Calculated properties

DFT-PBE gives SiSn in P6_3/mmc a bulk modulus B_0 of 60 GPa.

SevenNet-0 (machine-learned potential) gives HfZrVO6 in P3m1 a bulk modulus B_0 of 218 GPa.

MACE-MPA-0 (machine-learned potential) gives RhTi5Al6 in P4/mmm a bulk modulus B_0 of 130 GPa.

PET-OMAD-S (machine-learned potential) predicts that Cd4S2SeTe in Cmmm has a bulk modulus B_0 of 67 GPa.